Calculated properties

[PBE+D3(BJ)] gallium monoselenide, sheet: CBM depth below vacuum = 3.6 eV
[LDA (VWN)] InBi2SbTe6 (Pm, #6): theoretical energy band gap = 0.0 eV
[DFT (PBEsol)] magnesium germanium nitride (11-20) surface (P3m1, #156), 6.4 Å film: average distance from each atom to its closest neighbor = 1.859 Å, distance between the top and bottom atomic planes of the slab = 5.261 Å, shortest interatomic distance = 1.748 Å
[DFT (PBE)] Si2GeN4 (010) surface (P2_1/m, #11), 4.4 Å film (remark: doubtful: it includes the strain energy of another functional's geometry): surface energy = 2.5 J/m2
[PBE+D3(BJ)] Sb2Se2Te, neutral Sb vacancy (next to 3 Se and 3 Te) in a sheet, under +1.5% of biaxial strain in its plane, 35-atom cell: theoretical maximum bandgap in the neighbourhood of the Fermi energy = 0.751 eV, theoretical HOMO-LUMO gap = 0.000 eV
[r2SCAN meta-GGA] lanthanum copper oxyselenide (100) surface (P4/nmm, #129), 6.0 Å film: ionization potential = 3.3 eV
[vdW-DF-cx] CdZn4Se5 (I-4m2), (100) surface, 8.1 Å film: ionization potential = 5.6 eV
[DFT (PBE)] rutile iridium(IV) oxide: density of electronic states g(E) within roughly 0.2 eV on either side of the Fermi level = 0.500 states/eV per atom